r2SCAN+D4 gives Er2PCl2 (space group P-3m1) a shear modulus of 20 GPa and a Young's modulus of 50 GPa. DFT-r2SCAN gives the (112) surface plane of Ir2Co5 (space group No. 12) a work function of 5.18 eV. DFT-r2SCAN gives AuPd2Fe (space group No. 123) a volume of 15.1 Å³/atom. DFT-r2SCAN predicts that NbKTeO6 (space group No. 163) has a formation energy of -1.98 eV/atom. DFT-r2SCAN predicts that LaCuOSe (lanthanum copper oxyselenide) (space group No. 129) has a formation energy of -2.23 eV/atom. DFT-r2SCAN predicts that Sn2Co3 (space group No. 166) has a mean energy of a set of vacancies of 0.90 eV. DFT-HSE06 predicts that TiLa5Rb18Sb12O36 (space group No. 8) (remark: the magnetic order is undecided) has a largest atomic moment of 0.07 μB and a magnetisation of 0.01 T. derived from HSE06, and from the study of doping limits (r2SCAN, against HSE06's band edges) predicts that Zr3N4 (trizirconium tetranitride) (space group No. 62) has a span between the two doping limits of 1.50 eV.